Simulation summary

## reaction Ti(CH3NCH2)(N(CH3)2)Cl2* → Ti(N(CH3)2)Cl2* + CH3NCH2* on N/Ti-terminated TiN(100)
RPBE//rev-vdW-DF2 results
activation barrier relative to the adsorbed reactant: 1.15 eV

## decomposition of adsorbed CC(C)O to adsorbed CCO and adsorbed atomic carbon on the Mo(321) surface
RPBE//rev-vdW-DF2 results
activation barrier relative to the adsorbed reactant: 0.98 eV

## CHC(ads) → C2(ads) + H(ads) on HfSi(210) (Si termination, b < c < a setting)
RPBE//rev-vdW-DF2 results
activation barrier relative to the adsorbed reactant: 1.17 eV

## formation of AlBr* and CH3CH(CH2)CH3* from Al(CH3CH(CH2)CH3)Br* on the Al3Ta(110) surface terminated by aluminum
r2SCAN+rVV10//rev-vdW-DF2 results
remark: the same calculation in rev-vdW-DF2 missed its lab check
activation barrier relative to the adsorbed reactant: 1.14 eV

## decomposition of adsorbed Al(C2H5)F2 to adsorbed AlF2 and adsorbed C2H5 on Al/Ir-terminated IrAl(110)
r2SCAN+rVV10//rev-vdW-DF2 results
remark: the same calculation in rev-vdW-DF2 missed its lab check; the saddle has no imaginary mode on a rigid slab; an earlier saddle may be higher
activation barrier relative to the adsorbed reactant: 0.06 eV
energy of the activated complex relative to the reactant in the gas phase: -2.34 eV

## acac* → CH3C(O)CC(CH3)O* + H* on the Ir(111) surface, acac: acetylacetonate
optB88-vdW//rev-vdW-DF2 results
remark: the same calculation in rev-vdW-DF2 missed its lab check
activation barrier relative to the adsorbed reactant: 0.51 eV

## the reaction ScCp2* → Sc(Cp)* + (Cp)* on Al/Sc-terminated Al3Sc(111)
optB88-vdW//rev-vdW-DF2 results
remark: the same calculation in rev-vdW-DF2 missed its lab check
activation barrier relative to the adsorbed reactant: 0.58 eV

## reaction Rh(CH3NC(CH2)NCH3)(CO)2* → Rh(CO)2* + CH3NC(CH2)NCH3* on Si-terminated MnP-type RhSi(011) (axes b < a < c)
r2SCAN+rVV10//rev-vdW-DF2 results
remark: the same calculation in rev-vdW-DF2 missed its lab check
activation barrier relative to the adsorbed reactant: 0.34 eV

## the reaction CCHCHCCHC* → CCHCHC* + CHC* on Ru(0001) precovered with 9.8 O per nm², 1.02 nm² cell
RPBE//rev-vdW-DF2 results
remark: the layer rearranges into a higher form than its reference, and a lower one may exist; the barrier may be too low, as DFT didn't follow the whole path
activation barrier relative to the adsorbed reactant: 1.69 eV
reverse barrier height, E_b,rev, from products at infinite separation on the surface: 1.36 eV
change in apparent activation energy relative to the clean surface, both measured from the gas phase: 3.13 eV

## dissociation of TaI3* into TaI2* and I* on N-terminated ε-TaN(10-11)
RPBE//rev-vdW-DF2 results
activation barrier relative to the adsorbed reactant: 0.04 eV

## decomposition of adsorbed cyclo[C(CH2CH3)(SiI2)CHCHCHCH] to adsorbed cyclo[C(CH2CH3)(SiI)CHCHCHCH] and adsorbed I on Si-terminated IrSi(011) (cell axes b < a < c)
RPBE//rev-vdW-DF2 results
activation barrier relative to the adsorbed reactant: 0.09 eV

## CH3CHC* dissociation to CH2CHC* + H* at the (111) surface of rhodium
r2SCAN+rVV10//rev-vdW-DF2 results
remark: the same calculation in rev-vdW-DF2 missed its lab check; the slab's lower magnetic state isn't used
activation barrier relative to the adsorbed reactant: 0.68 eV

## the reaction SiClN(C(CH3)(NCH(CH3)2))(CH(CH3)2)* → iPr-amd* + SiCl* on Ni-terminated δ-Ni2Si(100) (axes b < a < c), iPr-amd: N,N'-diisopropylacetamidinate
optB88-vdW//rev-vdW-DF2 results
remark: the same calculation in rev-vdW-DF2 missed its lab check
activation barrier relative to the adsorbed reactant: 0.64 eV

## formation of surface-bound Al(acac) and one Cl adatom from Al(acac)Cl adsorbed on the Al/Rh-terminated (110) facet of RhAl, acac: acetylacetonate
optB88-vdW//rev-vdW-DF2 results
remark: the same calculation in rev-vdW-DF2 missed its lab check
activation barrier relative to the adsorbed reactant: 0.47 eV

## the reaction AlH3(N(CH3)3)* → AlH2(N(CH3)3)* + H* on Al-terminated θ-CuAl2(001) precovered with 15.7 Al per nm², 1.46 nm² cell
optB88-vdW//rev-vdW-DF2 results
remark: the same calculation in rev-vdW-DF2 missed its lab check on clean surfaces' barriers
activation barrier relative to the adsorbed reactant: 0.22 eV
energy of the activated complex relative to the reactant in the gas phase: -0.90 eV
change in apparent activation energy relative to the clean surface, both measured from the gas phase: 0.14 eV

## reaction CpH* → (Cp)* + H* on Si-terminated tetragonal MoSi2(112)
optB88-vdW//rev-vdW-DF2 results
remark: the same calculation in rev-vdW-DF2 missed its lab check
activation barrier relative to the adsorbed reactant: 1.20 eV
energy of the activated complex relative to the reactant in the gas phase: -0.65 eV

## surface decomposition of SiHI2* to SiHI* + I* on the Si termination of Mo3Si(110)
optB88-vdW//rev-vdW-DF2 results
remark: the same calculation in rev-vdW-DF2 missed its lab check
activation barrier relative to the adsorbed reactant: 0.21 eV

## Al(N(CH3)2)2Cl → Al(N(CH3)2)Cl + N(CH3)2 (all species adsorbed, Al3Ti(110), Al termination)
r2SCAN+rVV10//rev-vdW-DF2 results
remark: the same calculation in rev-vdW-DF2 missed its lab check
activation barrier relative to the adsorbed reactant: 0.92 eV
energy of the activated complex relative to the reactant in the gas phase: -2.09 eV

## the reaction Al(CH3)2ClI* → Al(CH3)2Cl* + I* on Al-terminated γ-TiAl(110)
r2SCAN+rVV10//rev-vdW-DF2 results
remark: the same calculation in rev-vdW-DF2 missed its lab check; the slab's lower magnetic state isn't used
activation barrier relative to the adsorbed reactant: 0.60 eV

## reaction Ni(dmap)2* → Ni(CH3N(CH3)CHCH(CH3)O)(dmap)* + H* on Ni/Si-terminated NiSi(111) precovered with 2.6 Si per nm², 1.54 nm² cell, dmap: 1-dimethylamino-2-propoxide
optB88-vdW//rev-vdW-DF2 results
remark: the same calculation in rev-vdW-DF2 missed its lab check on clean surfaces' barriers
activation barrier relative to the adsorbed reactant: 2.24 eV
energy of the activated complex relative to the reactant in the gas phase: 0.20 eV

## reaction cyclo[CCCHCHCH]* → CHCHCHCC* on Al-terminated RuAl(100) precovered with 5.6 Cl per nm², cell cross-section 1.07 nm^2
r2SCAN+rVV10//rev-vdW-DF2 results
remark: the same calculation in rev-vdW-DF2 missed its lab check on clean surfaces' barriers; the layer rearranges into a higher form than its reference, and a lower one may exist; the search may have missed a lower arrangement of the layer
activation barrier relative to the adsorbed reactant: 1.84 eV

## elementary step cyclo[CH2CHCHCH2CHCHCHCH]* → cyclo[CH2CHCHCHCHCHCHCH]* + H* on the Cu(111) surface
r2SCAN+rVV10//rev-vdW-DF2 results
remark: the same calculation in rev-vdW-DF2 missed its lab check
activation barrier relative to the adsorbed reactant: 0.85 eV
energy of the activated complex relative to the reactant in the gas phase: -0.51 eV

## the reaction CHNH* → CNH* + H* on Si/Ti-terminated C54-TiSi2(131) (axes a < b < c)
optB88-vdW//rev-vdW-DF2 results
remark: the same calculation in rev-vdW-DF2 missed its lab check
activation barrier relative to the adsorbed reactant: 0.86 eV

## reaction Co(Cp)* → Co(cyclo[CCHCHCHCH])* + H* on Si-terminated CoSi2(111)
rev-vdW-DF2 results
remark: this method missed its lab check
activation barrier relative to the adsorbed reactant: 1.92 eV

## NiF_ads → Ni_ads + F_ads on NiSi2(111), Si-terminated
rev-vdW-DF2 results
remark: this method missed its lab check; the saddle is mainly another motion than the bond's breaking
activation barrier relative to the adsorbed reactant: 0.01 eV

## the reaction NH* → H* + N* on Ru/Si-terminated CsCl-type RuSi(110)
r2SCAN+rVV10//rev-vdW-DF2 results
remark: the same calculation in rev-vdW-DF2 missed its lab check
activation barrier relative to the adsorbed reactant: 1.50 eV

## HCO* dissociation to CH* + O* at the (110) surface of tungsten
optB88-vdW//rev-vdW-DF2 results
remark: the same calculation in rev-vdW-DF2 missed its lab check
activation barrier relative to the adsorbed reactant: 0.15 eV

## CCCCC(a) → CCC(a) + C2(a) at the Si-terminated WSi2(112) surface, tetragonal polymorph
optB88-vdW//rev-vdW-DF2 results
remark: the same calculation in rev-vdW-DF2 missed its lab check; the surface itself rearranges
activation barrier relative to the adsorbed reactant: 1.94 eV